We ran r2SCAN+rVV10 with HSE06 band edges on a Bi4Se3 (0001)/rhombohedral GeTe (11-20) Schottky contact (remark: this method failed a lab check: a barrier's change between two metals on one substrate) and found that its p-SBH is 0.14 eV.

When a-Ti0.7Si0.3O1.22N0.52 on a GaN substrate is calculated with r2SCAN with hybrid band edges (remark: a learned potential made the glass; this method missed its lab check), the hole barrier height is 0.149 eV.

When a-SiO2 on a Si1−xGex (x = 0.75) (001) substrate is calculated with r2SCAN with dielectric-dependent hybrid r2SCAN band edges (remark: the glass was annealed by switching bonds; this method missed its lab check), the hole barrier height is 6.25 eV and the internal photoemission threshold is 3.99 eV.

When the interface of SiO2 with SiC (4H) is measured, the valence band offset is 2.9 eV (SiC's edge is the higher, (0001) face, internal photoemission). We ran r2SCAN with hybrid band edges on a-SiO2 on a 4H-SiC (0001) substrate (remark: a learned potential made the glass; this method failed its lab check) and found that its hole barrier height is 3.92 eV and its internal photoemission threshold is 6.19 eV.

We ran r2SCAN with hybrid band edges on a-Sc0.9P0.1O1.6 on a GaN substrate (remark: a learned potential made the glass; this method missed its lab check) and found that its hole barrier height is 0.987 eV.

When amorphous Y1O0.91N0.39 on 4H-SiC is calculated with r2SCAN with hybrid band edges (remark: a learned potential made the glass; this method missed its lab check), the hole barrier height is 0.566 eV.

When P63/mmc V2AlC(0001) on R3m GeTe(11-20) is calculated with r2SCAN+rVV10 with HSE06 band edges (remark: this method failed a lab check: a barrier's change between two metals on one substrate), the p-SBH is 0.22 eV.

We ran r2SCAN with hybrid band edges on a-Sr0.7Nb0.3O1.45 on a GaN substrate (remark: a learned potential made the glass; this method missed its lab check) and found that its hole barrier height is 0.775 eV.

When a HfTe2 (0001)/rhombohedral GeTe (11-20) Schottky contact is calculated with r2SCAN+rVV10 with HSE06 band edges (remark: this method failed a lab check: a barrier's change between two metals on one substrate), the p-SBH is -0.07 eV.

When Hf on top of AlGaSb2 (001) is calculated with r2SCAN with HSE06 band edges (remark: this method failed a lab check: a barrier's change between two contacts on one III–V crystal; this method failed a lab check: a barrier's change between two nitrides or other such compounds on Si or Ge), the p-SBH is 0.39 eV.

We ran r2SCAN with HSE06 band edges on MgIn on top of Ge (001) (remark: this method failed its lab check) and found that its p-SBH is 0.22 eV.

When a-Ca0.8Si0.2O1.2 on a monolayer WSe2 substrate is calculated with r2SCAN with hybrid band edges (remark: a learned potential made the glass; this method failed its lab check), the hole barrier height is 1.13 eV.

We ran r2SCAN+rVV10 with HSE06 band edges on an YIr2 (111)/Ge2As2Te5 (0001) Schottky contact (remark: this method failed a lab check: a barrier's change between two metals on one substrate) and found that its p-SBH is 0.38 eV.

When a Ni (110)/rhombohedral GeTe (11-20) Schottky contact is calculated with r2SCAN+rVV10 with HSE06 band edges (remark: this method failed a lab check: a barrier's change between two metals on one substrate), the p-SBH is 0.25 eV.

We ran r2SCAN+rVV10 with HSE06 band edges on Fm-3m ErSb(100) on Fm-3m SrPo(100) (remark: this method failed a lab check: a barrier's change between two metals on one substrate; 4f levels left out) and found that its p-SBH is 0.14 eV.

When LaRh3 on top of Ge (001) is calculated with r2SCAN with HSE06 band edges (remark: this method failed its lab check), the p-SBH is 0.08 eV.

When amorphous Sc0.8Si0.2O1.6 on GaN is calculated with r2SCAN with hybrid band edges (remark: a learned potential made the glass; this method missed its lab check), the hole barrier height is 0.926 eV.

We ran r2SCAN+rVV10 with HSE06 band edges on the IrTe2–monolayer antimonene interface (remark: this method failed a lab check: a barrier's change between two contacts, against spectra) and found that its p-SBH is 0.539 eV.

We ran r2SCAN with hybrid band edges on a-Sc0.9Si0.1O1.55 on a 3C-SiC substrate (remark: a learned potential made the glass; this method failed its lab check) and found that its hole barrier height is 1.056 eV.

When amorphous Sc0.7Y0.3O1.5 on GaN is calculated with r2SCAN with hybrid band edges (remark: a learned potential made the glass; this method missed its lab check), the hole barrier height is 0.924 eV.